First-principles data

Q: What does DFT-r2SCAN give for a Zn atom (bonded to 4 O; 3.65 Å from the defect) at interstitial H (charge -1; as H on metal; nearest metals Ga at 1.6 Å, Zn at 2.4 Å, Ga at 3.0 Å, Ga at 3.2 Å and Zn at 3.3 Å) in amorphous gallium zinc oxide with an atomic Ga:Zn ratio of 1:1 (remark: not checked against measurements; a learned potential made the glass; usually not the lowest form at this charge; without the cell's charged background, about 0.2 eV higher per unit of positive charge; with the core hole its sign may differ)?
A: The initial-state Zn 1s binding-energy shift (relative to its element's mean in the defect-free film) is 0.00 eV and the initial-state Zn 1s binding-energy shift (relative to the same atom without the defect) is 0.06 eV.

Q: What does DFT-r2SCAN give for O-doped GaAs (F-43m, 6.25% of As sites substituted, 1.4×10²¹ cm⁻³) (regularly spaced neutral dopants, constrained to the pristine r2SCAN cell, no SO coupling) (remark: not checked against measurements; its carriers are neither clearly free nor bound)?
A: The shift of the valence band edge on doping (aligned at the host's cores) is -0.158 eV, the spectral weight kept by the valence band edge is 84 % and the share of the valence band edge on O is 2.2 %.

Task: estimate the r2SCAN ΔSCF on r2SCAN+rVV10 geometries result for a C atom (in CH3In; bonded to 3 H and In) of reacted InMe3 (split into CH3In (on Al and Ru) and 2 × CH3 (on Al and Ru)) on clean RuAl(110) surface (adsorbed at a surface density of 1.00 × 10¹⁴ per cm²) (remark: its lab check passed, but had no case like this; other products may be lower; a charge-transfer final state, so the main line may lie higher).
Answer: core-level C 1s binding energy (from the Fermi level, calibrated to one measured line) 283.75 eV

Q: What does DFT-HSE06 give for TiSb2 (I4/mcm) (r2SCAN structure)?
A: The mean Fermi velocity is 4.87 ×10⁵ m/s.

Q: What does RPBE on rescaled rev-vdW-DF2 geometries give for Ga in place of one Al atom 4.3 Å below the Al/Rh-terminated RhAl(110) surface (remark: the same calculation in rev-vdW-DF2 missed its lab check on pure metals)?
A: The substitution energy (Ga taken from gaseous GaH3 minus 3/2 H2, Al returned to solid Al) is -0.30 eV.

Q: What does RPBE on rescaled r2SCAN geometries give for an unsupported 1.15-nm-thick nanosheet with (111) faces, made of aluminium (#225) (thickness: 5 atomic layers, top-side adsorbate: ordered N at 7.3 atoms/nm², temperature: 300 K, transport direction: [10-1]) (remark: not checked against measurements)?
A: The ballistic conductance per width (Fermi level shifted by -0.2 eV) is 10.0 G₀/nm, the ballistic conductance per width (Fermi level shifted by -0.1 eV) is 10.8 G₀/nm, the ballistic conductance per width (Fermi level shifted by +0.1 eV) is 11.1 G₀/nm and the ballistic conductance per width (Fermi level shifted by +0.2 eV) is 10.6 G₀/nm.

Task: estimate the r2SCAN+rVV10 result for BCl3 adsorbed on bare TiN(100) (coverage 0.86 per nm², intact).
Answer: deformation energy of the surface 0.68 eV, deformation energy of the adsorbate 2.79 eV, interaction energy of the deformed adsorbate and surface -5.90 eV, nonlocal dispersion term of the adsorption energy -0.46 eV, zero-point energy change on adsorption 0.02 eV and highest harmonic wavenumber of the adsorbate 981 cm-1

Task: estimate the PBEsol ΔSCF on r2SCAN+rVV10 geometries result for a Si atom (bonded to N and 3 C) of intact adsorbed SiMe3(NMe2) on clean, distorted cubic TaN(100) surface (adsorbed at a surface density of 0.65 × 10¹⁴ per cm²) (remark: its lab check passed, but had no case like this; the thin slab distorts; the surface is metastable, as it has a lower form; the slab is probably too thin, so it may be 0.4 eV off; at best metastable, as a reacted form is lower; the hole is probably overscreened in this small cell).
Answer: core-level Si 2p3/2 binding energy (from the Fermi level, calibrated to one measured line) 102.26 eV